Simulation summary

Compound & Space group & Method & Interband ε2 (3 eV) & Interband ε2 (5 eV) \\
\hline
RuFe4Mn & F-43m & r2SCAN meta-GGA & 22 & 7.1 \\